Calculated properties

1. W in Im-3m, ordered alloy with Ir on 1 of 16 W sites, neutral W15Ir cell of symmetry Pm-3m: DFT-r2SCAN average cell edge a reduced to the host unit cell 3.161 Å
2. Ru in P63/mmc, hexagonal, ordered alloy with Y on 1 of 16 Ru sites, neutral Ru15Y supercell, space group P-6m2: RPBE average cell edge a reduced to the host unit cell 2.769 Å, average lattice constant ⟨c⟩ in terms of the host cell 4.404 Å
3. InP in F-43m, cubic, ordered alloy with Sb on 1 of 8 P sites, neutral In8P7Sb supercell, space group F-43m: RPBE average cell edge a reduced to the host unit cell 6.106 Å
4. Mo in Im-3m, cubic, ordered alloy with Ru on 1 of 16 Mo sites, neutral Mo15Ru supercell, space group Pm-3m: DFT-r2SCAN average cell edge a reduced to the host unit cell 3.143 Å